DFT results

Q: What does MACE-MPA-0 (machine-learned potential) give for BiSn2Cu3 [#194]?
A: The C44 is 29.65 GPa, the isotropic Poisson ratio (VRH) is 0.355, the longitudinal sound speed in the polycrystalline material is 3.295 km/s, the speed of sound (shear waves, polycrystal) is 1.564 km/s and the Debye temperature derived from elastic moduli is 192.3 K.

Task: estimate the PET-OMat-S (machine-learned potential) result for AuLaAsH [#156].
Answer: C44 45.38 GPa, isotropic Poisson ratio (VRH) 0.286, longitudinal sound speed in the polycrystalline material 3.748 km/s, speed of sound (shear waves, polycrystal) 2.053 km/s and Debye temperature derived from elastic moduli 255.5 K

Task: estimate the PET-MAD-S 1.6 (machine-learned potential) result for K2RbI3 [#164].
Answer: C44 10.40 GPa, isotropic Poisson ratio (VRH) 0.250, longitudinal sound speed in the polycrystalline material 2.494 km/s, speed of sound (shear waves, polycrystal) 1.439 km/s and Debye temperature derived from elastic moduli 132.5 K

Q: What does MACE-MPA-0 (machine-learned potential) give for Cu2AuLa [#160]?
A: The C44 is 23.32 GPa, the isotropic Poisson ratio (VRH) is 0.360, the longitudinal sound speed in the polycrystalline material is 3.465 km/s, the speed of sound (shear waves, polycrystal) is 1.620 km/s and the Debye temperature derived from elastic moduli is 197.8 K.

Q: What does EAM (force field) give for Ni2AgAl3 [P3m1] (remark: doubtful: it relaxed to a cell whose proportions differ from the given one's by over 8%)?
A: The C44 is 33.67 GPa, the isotropic Poisson ratio (VRH) is 0.339, the longitudinal sound speed in the polycrystalline material is 5.219 km/s, the speed of sound (shear waves, polycrystal) is 2.575 km/s and the Debye temperature derived from elastic moduli is 348.8 K.

Q: What does MACE-MPA-0 (machine-learned potential) give for AlHf4P [#97]?
A: The C44 is 84.72 GPa, the isotropic Poisson ratio (VRH) is 0.287, the longitudinal sound speed in the polycrystalline material is 4.672 km/s, the speed of sound (shear waves, polycrystal) is 2.554 km/s and the Debye temperature derived from elastic moduli is 318.0 K.

Q: What does PET-OMat-S (machine-learned potential) give for InAlPSb [P3m1]?
A: The C44 is 19.36 GPa, the isotropic Poisson ratio (VRH) is 0.309 and the empirical Vickers hardness estimate is 3.209 GPa.

Q: What does PET-MAD-S 1.6 (machine-learned potential) give for RhNaRb2Br6 [#164]?
A: The C44 is 3.78 GPa, the isotropic Poisson ratio (VRH) is 0.252, the longitudinal sound speed in the polycrystalline material is 2.243 km/s, the speed of sound (shear waves, polycrystal) is 1.292 km/s and the Debye temperature derived from elastic moduli is 133.5 K.

Task: estimate the SevenNet-0 (machine-learned potential) result for Ni3PtFe3Mn [#99].
Answer: C44 79.11 GPa, isotropic Poisson ratio (VRH) 0.339, longitudinal sound speed in the polycrystalline material 4.880 km/s, speed of sound (shear waves, polycrystal) 2.407 km/s and Debye temperature derived from elastic moduli 350.3 K

Q: What does MACE-MPA-0 (machine-learned potential) give for BiAu3Mg4 [#166]?
A: The C44 is 14.04 GPa and the isotropic Poisson ratio (VRH) is 0.373.

Task: estimate the PET-OMat-S (machine-learned potential) result for GaCd2CuS4 [#121].
Answer: C44 32.40 GPa, maximum zone-centre phonon frequency ω_max of the modelled cell 308.3 cm-1, isotropic Poisson ratio (VRH) 0.328, longitudinal sound speed in the polycrystalline material 4.570 km/s, speed of sound (shear waves, polycrystal) 2.310 km/s and Debye temperature derived from elastic moduli 273.4 K

Task: estimate the PET-OMat-S (machine-learned potential) result for CuNi3Y2 [#194].
Answer: C44 31.83 GPa, isotropic Poisson ratio (VRH) 0.331, longitudinal sound speed in the polycrystalline material 4.728 km/s, speed of sound (shear waves, polycrystal) 2.377 km/s and Debye temperature derived from elastic moduli 316.8 K

Q: What does PET-OMat-S (machine-learned potential) give for LaYNi4Sn2 [P-6m2]?
A: The C44 is 40.29 GPa, the isotropic Poisson ratio (VRH) is 0.307, the longitudinal sound speed in the polycrystalline material is 4.280 km/s, the speed of sound (shear waves, polycrystal) is 2.260 km/s and the Debye temperature derived from elastic moduli is 283.1 K.

Task: estimate the MACE-MPA-0 (machine-learned potential) result for AlCu3Ti2 [#194].
Answer: C44 48.22 GPa, isotropic Poisson ratio (VRH) 0.306, longitudinal sound speed in the polycrystalline material 5.869 km/s, speed of sound (shear waves, polycrystal) 3.104 km/s and Debye temperature derived from elastic moduli 426.6 K

Q: What does PET-OMat-S (machine-learned potential) give for Ag2LaCa2Ge2 [#166]?
A: The C44 is 32.64 GPa, the isotropic Poisson ratio (VRH) is 0.212, the longitudinal sound speed in the polycrystalline material is 3.864 km/s, the speed of sound (shear waves, polycrystal) is 2.335 km/s and the Debye temperature derived from elastic moduli is 263.0 K.

Task: estimate the MACE-MPA-0 (machine-learned potential) result for Sn2MoNb5 [#115].
Answer: C44 60.98 GPa and isotropic Poisson ratio (VRH) 0.300

Task: estimate the MACE-MPA-0 (machine-learned potential) result for ScZn2Ga2 [I4/mmm].
Answer: C44 40.37 GPa, isotropic Poisson ratio (VRH) 0.296, longitudinal sound speed in the polycrystalline material 4.552 km/s, speed of sound (shear waves, polycrystal) 2.451 km/s and Debye temperature derived from elastic moduli 314.2 K

Q: What does MACE-MPA-0 (machine-learned potential) give for ZnCo2Ge [#123]?
A: The C44 is 93.47 GPa and the isotropic Poisson ratio (VRH) is 0.334.

Task: estimate the MACE-MPA-0 (machine-learned potential) result for SnNbZr [#139].
Answer: C44 55.20 GPa and isotropic Poisson ratio (VRH) 0.331

Q: What does MACE-MPA-0 (machine-learned potential) give for Ni8CoMn2Fe [#162]?
A: The C44 is 64.26 GPa, the maximum zone-centre phonon frequency ω_max of the modelled cell is 254.2 cm-1, the isotropic Poisson ratio (VRH) is 0.289, the longitudinal sound speed in the polycrystalline material is 5.616 km/s, the speed of sound (shear waves, polycrystal) is 3.059 km/s and the Debye temperature derived from elastic moduli is 454.2 K.

Task: estimate the MACE-MPA-0 (machine-learned potential) result for Fe2Mn3Ge3 [#193].
Answer: C44 52.25 GPa, isotropic Poisson ratio (VRH) 0.270, longitudinal sound speed in the polycrystalline material 4.814 km/s, speed of sound (shear waves, polycrystal) 2.702 km/s and Debye temperature derived from elastic moduli 377.1 K

Q: What does r2SCAN give for Ta3Se12I [#128]?
A: The C44 is 0.78 GPa and the isotropic Poisson ratio (VRH) is 0.342.

Task: estimate the r2SCAN result for NaLiInGaS4 [I-4].
Answer: C44 23.46 GPa, maximum zone-centre phonon frequency ω_max of the modelled cell 350.9 cm-1, isotropic Poisson ratio (VRH) 0.346, longitudinal sound speed in the polycrystalline material 4.465 km/s, speed of sound (shear waves, polycrystal) 2.165 km/s and Debye temperature derived from elastic moduli 252.8 K

Q: What does MEAM (force field) give for Mg3Y2 [P4/mmm]?
A: The C44 is 29.96 GPa, the isotropic Poisson ratio (VRH) is 0.294, the longitudinal sound speed in the polycrystalline material is 4.692 km/s, the speed of sound (shear waves, polycrystal) is 2.535 km/s and the Debye temperature derived from elastic moduli is 285.0 K.

Task: estimate the MACE-MPA-0 (machine-learned potential) result for ordered BaAl0.75In0.25SnH [#156].
Answer: C44 31.86 GPa, maximum zone-centre phonon frequency ω_max of the modelled cell 1273 cm-1, ΔH_mix relative to BaInSnH (P3m1) and BaAlSnH (P3m1) -1.532 meV/atom, isotropic Poisson ratio (VRH) 0.225, longitudinal sound speed in the polycrystalline material 3.801 km/s and speed of sound (shear waves, polycrystal) 2.263 km/s

Q: What does MACE-MPA-0 (machine-learned potential) give for NiWTi2 [#123]?
A: The C44 is 44.29 GPa, the isotropic Poisson ratio (VRH) is 0.355, the longitudinal sound speed in the polycrystalline material is 4.798 km/s, the speed of sound (shear waves, polycrystal) is 2.274 km/s and the Debye temperature derived from elastic moduli is 309.8 K.

Q: What does MACE-MPA-0 (machine-learned potential) give for AlTi6As2 [#189]?
A: The C44 is 90.69 GPa and the isotropic Poisson ratio (VRH) is 0.321.

Q: What does r2SCAN give for SnInSrH [#156]?
A: The C44 is 25.89 GPa, the isotropic Poisson ratio (VRH) is 0.217, the longitudinal sound speed in the polycrystalline material is 3.750 km/s, the speed of sound (shear waves, polycrystal) is 2.255 km/s and the Debye temperature derived from elastic moduli is 254.5 K.

Q: What does PET-OMat-S (machine-learned potential) give for Mg4NiAu2 [R-3m]?
A: The C44 is 28.31 GPa, the isotropic Poisson ratio (VRH) is 0.317, the longitudinal sound speed in the polycrystalline material is 3.854 km/s, the speed of sound (shear waves, polycrystal) is 1.996 km/s and the Debye temperature derived from elastic moduli is 251.8 K.

Task: estimate the MACE-MPA-0 (machine-learned potential) result for Sc5P4O [#79].
Answer: C44 55.60 GPa and isotropic Poisson ratio (VRH) 0.178

Task: estimate the PET-MAD-S 1.6 (machine-learned potential) result for Ag2PdBa [#166].
Answer: C44 9.42 GPa, isotropic Poisson ratio (VRH) 0.335, longitudinal sound speed in the polycrystalline material 3.175 km/s, speed of sound (shear waves, polycrystal) 1.582 km/s and Debye temperature derived from elastic moduli 179.1 K

Task: estimate the PET-OMat-S+D3(BJ) (machine-learned potential) result for Bi2MgTe4 [#166].
Answer: C44 30.86 GPa and isotropic Poisson ratio (VRH) 0.278